We ran binary-encounter-Bethe (BEB) theory on G0W0 levels//ωB97X-D3(BJ) on gaseous Mo(NtBu)2 (name: bis(tert-butylimido)molybdenum) (remark: not checked against measurements; a ground state's spin is unsure) and found that its total ionization cross section at an incident electron energy of 8 eV is 0.293 Å², its total ionization cross section at an incident electron energy of 10 eV is 1.22 Å², its total ionization cross section at an incident electron energy of 12 eV is 2.76 Å², its total ionization cross section at an incident electron energy of 15 eV is 6.69 Å², its total ionization cross section at an incident electron energy of 20 eV is 14.6 Å² and its total ionization cross section at an incident electron energy of 30 eV is 25.4 Å².

When gaseous CrCp(NH2) (name: amido(cyclopentadienyl)chromium) is calculated with binary-encounter-Bethe (BEB) theory on Hartree-Fock orbitals with an ωB97M-V threshold (remark: not checked against measurements), the total ionization cross section at an incident electron energy of 8 eV is 0.124 Å², the total ionization cross section at an incident electron energy of 10 eV is 0.639 Å², the total ionization cross section at an incident electron energy of 12 eV is 1.66 Å², the total ionization cross section at an incident electron energy of 15 eV is 3.20 Å², the total ionization cross section at an incident electron energy of 20 eV is 6.52 Å² and the total ionization cross section at an incident electron energy of 30 eV is 11.5 Å².